{"formula": "Hf2Cu2AlSiAs2", "sg": "P-4m2", "xc": "PET-OMat-S (machine-learned potential)", "softest optical mode frequency at q = 0 (negative if unstable) [cm-1]": 68.78}
{"formula": "LuIn3C3", "sg": "P63/mmc", "xc": "PET-OMat-S (machine-learned potential)", "softest optical mode frequency at q = 0 (negative if unstable) [cm-1]": 36.96}